First-principles data

formula, system, theory, remark, energy of the activated complex (ref. charge-neutral passivated site alone and free HF) [eV], final-state energy EFS measured from the neutral passivated site and gas-phase HF at infinite separation [eV], reaction energy at infinite separation of reactants and products [eV]
trivalent Si center back-bonded to two N atoms and one O atom near the Si(001)/Si₂N₂O interface, "3.4 Å into the amorphous Si2N2O from interface 2, total charge 0, reaction: Si-H + HF → Si-F + H2", RPBE, one path at one site in one model; not checked against measurements, 2.10, 0.08, -0.53
Si(001)/Si₄O₅N₂ system, "Si dangling bond (backed by three Si, a centre of the Pb family) near the interface, 0.9 Å into the Si from interface 1, total charge 0, reaction: Si-H + HF → Si-F + H2", DFT-r2SCAN, one path at one site in one model; not checked against measurements, 1.83, -0.12, -0.74